Task: estimate the mBEEF result for TaP in Fm-3m.
Answer: density of states within about 0.2 eV of the Fermi level 0.641 states/eV per atom, mean Fermi velocity 7.687 10⁵ m/s and energy relative to the I41md structure 579.1 meV/atom

Task: estimate the r²SCAN result for rhombohedral CuInSn<sub>2</sub>O<sub>6</sub> in R3, #146.
Answer: density of states within about 0.2 eV of the Fermi level 0.733 states/eV per atom

Q: What does r²SCAN give for tetragonal V<sub>7</sub>Ag in I4/mmm, #139 (remark: doubtful: the average over energy may be far from the value at the Fermi level itself, and can even change the other way)?
A: The density of states within about 0.2 eV of the Fermi level is 1.013 states/eV per atom.

Q: What does LDA give for rhombohedral Lu<sub>4</sub>Co<sub>2</sub>NiZn in R-3m, #166?
A: The density of states within about 0.2 eV of the Fermi level is 0.707 states/eV per atom.

Q: What does HSE06 give for an atomically thin sheet of TaTiS<sub>2</sub>Se<sub>2</sub>?
A: The density of states within about 0.2 eV of the Fermi level is 0.098 states/eV per atom, the spin polarisation near the Fermi level is 98.73 % and the largest spin moment on one atom is 0.377 μB.

Q: What does PBEsol give for Au2PbGa2 in P63/mmc (remark: doubtful)?
A: The density of states within about 0.2 eV of the Fermi level is 0.355 states/eV per atom, the shear modulus (Hill average) is 17.25 GPa, the Young's modulus (Hill average) is 48.29 GPa, the Poisson's ratio (Hill average) is 0.400, the longitudinal speed of sound in a polycrystal is 2.984 km/s and the transverse speed of sound in a polycrystal is 1.219 km/s.

Task: estimate the r²SCAN result for MnCo2Ge in Fm-3m (+3% biaxial strain in the (001) plane, other dimensions held).
Answer: density of states within about 0.2 eV of the Fermi level 0.388 states/eV per atom, mean Fermi velocity 4.814 10⁵ m/s, spin polarisation near the Fermi level 56.47 %, largest spin moment on one atom 3.351 μB, orbital moment of the most magnetic element 0.012 μB and energy relative to the unstrained cell 27.62 meV/atom
Experiment gives unstrained MnCo2Ge (Fm-3m) an ordered moment of 3.61 μB (for Mn, spin moment, neutron scattering).

Task: estimate the PBEsol result for TaW4Cr4 in I4/mmm (at 6 GPa).
Answer: density of states within about 0.2 eV of the Fermi level 0.551 states/eV per atom

Task: estimate the HSE06 result for tetragonal Ta<sub>4</sub>AlW<sub>5</sub> in P4/mmm, #123 (ε<sub>biax</sub> = +2.4% in the (100) plane, all other strains zero).
Answer: density of states within about 0.2 eV of the Fermi level 0.605 states/eV per atom, energy relative to the unstrained cell 31.53 meV/atom and mean in-plane stress, positive in tension 11.97 GPa

Task: estimate the LDA result for monoclinic Ta<sub>5</sub>W<sub>2</sub> in C2/m, #12.
Answer: density of states within about 0.2 eV of the Fermi level 0.934 states/eV per atom

Q: What does rev-vdW-DF2 give for tetragonal Ti<sub>4</sub>NiAg in P4/mmm, #123 (-2% isotropic strain within the (110) plane)?
A: The density of states within about 0.2 eV of the Fermi level is 0.670 states/eV per atom.

Q: What does HSE06 give for orthorhombic CoNiInSb in Pmma, #51 (-3% isotropic strain within the (100) plane) (remark: doubtful: the cells may be in different spin or electronic states, so their differences needn't come from the stated change)?
A: The density of states within about 0.2 eV of the Fermi level is 0.315 states/eV per atom, the spin polarisation near the Fermi level is -0.15 % and the largest spin moment on one atom is 1.548 μB.